With PBEsol, we obtain for Hg7Se5Te2 in R3m, #160 a volume of 31 Å³/atom.
Calculations on ordered Sr0.5Ca0.5MgZnGe2 in C222, #21 with r2SCAN yield a lattice constant a of 6.162 Å, a lattice constant b of 11.11 Å, a lattice constant c of 6.162 Å, a density of 4.705 g/cm³, a mean distance to the nearest neighbour of 2.739 Å and a shortest distance from Ca to its first shell of neighbours of 3.331 Å.
With SevenNet-0 (machine-learned potential), we obtain for AuPdCa in Imma, #74 a lowest optical phonon at the zone centre (negative if imaginary) of 26.37 cm⁻¹.
With HSE12s, we obtain for HfY5N6 in C2/m, #12 (pressure: 10 GPa) a computed band gap of 0.0 eV.
Calculations on Co3Ir3WTa in Amm2, #38 (pressure: 10 GPa) with r2SCAN yield a density of states within about 0.2 eV of the Fermi level of 0.356 states/eV per atom, a spin polarisation near the Fermi level of -10.04 % and a largest spin moment on one atom of 1.224 μB.
Calculations on NiZr3Ge2Si2 in Pmm2, #25 (pressure: 20 GPa) with r2SCAN yield a lattice constant a of 3.712 Å, a lattice constant b of 6.793 Å, a lattice constant c of 4.812 Å, a density of 7.306 g/cm³, a mean distance to the nearest neighbour of 2.477 Å and a shortest distance from Ni to its first shell of neighbours of 2.337 Å.
With r2SCAN, we obtain for LiScPdGe in P4222 a volume of 16 Å³/atom.
Calculations on Ta3B4 in Immm, #71 (+2.4% biaxial strain parallel to (001)) with r2SCAN yield a density of states within about 0.2 eV of the Fermi level of 0.266 states/eV per atom, an energy relative to the unstrained cell of 22.90 meV/atom and a mean in-plane stress, positive in tension of 14.26 GPa.
Calculations on TiAuAl in P63/mmc (+0.75% biaxial strain in the (10-10) plane) with LDA yield a computed band gap of 0.0 eV.
With TM, we obtain for SnCr2MnSe6 in R3, #146 (with the lattice vectors of MnCr2GeSe6) a density of states within about 0.2 eV of the Fermi level of 0.343 states/eV per atom, a spin polarisation near the Fermi level of 33.71 % and a largest spin moment on one atom of 4.124 μB.
With r2SCAN, we obtain for antifluorite SnK2Cl6 (-1% biaxial strain parallel to (001)) a computed smallest direct gap of 2.915 eV.
Calculations on Os2Ba2O7 in Fd-3m, #227 with r2SCAN (remark: doubtful) yield a formation energy of -1.7 eV/atom.
Calculations on Ga7Ti in Fm-3m, #225 (-0.5% biaxial strain parallel to (001)) with r2SCAN yield a density of states within about 0.2 eV of the Fermi level of 0.495 states/eV per atom, an energy relative to the unstrained cell of 0.301 meV/atom and a mean in-plane stress, positive in tension of -0.553 GPa.
With HSE06, we obtain for ordered CoNiGe0.5Si0.5 in P4mm, #99 a magnetic moment of 0.6 μB/atom.
Calculations on PbCu2GeS2Se2 in C2, #5 with LDA (remark: doubtful: it includes the strain energy of another functional's geometry) yield a formation energy of -0.3 eV/atom.
With PBEsol, we obtain for ordered Ge0.25Sn0.75S1.75Se0.25 in R3m, #160 (remark: doubtful) a hole mass (harmonic mean over directions) of 0.731 m_e.